| Crystal | Space group | Case | Functional | Remark | Result |
|---|---|---|---|---|---|
| hydroxyl-terminated monoclinic HfO2(-111) with 2.3 terminal and 2.3 bridged OH per nm² | - | band of the antisymmetric Hf-O stretch of O bonded to three Hf (mixed with the bend of OH bonded to two Hf; skeletal bend at Hf bonded to seven O; one mode per cell) at the reacting site after the step O-HfCl3* + H2O → O-HfCl2(OH)* + HCl (earlier: HfCl4 binds at O-H and loses Cl as HCl), lateral cell size 1.3 nm² | r²SCAN+rVV10 | not checked against measurements; the product may have lower forms | per-cell infrared absorption intensity for light polarized normal to the surface 79 km/mol |
| WRh3 | P63/mmc | - | r²SCAN + Boltzmann transport | this method missed its lab check | electrical resistivity due to phonon scattering at 673 K, current along a 51.8 uOhm cm; ρ_ph along the c axis at 673 K 42.6 uOhm cm; average electrical resistivity over crystal directions at 673 K, phonon scattering only 48.3 uOhm cm |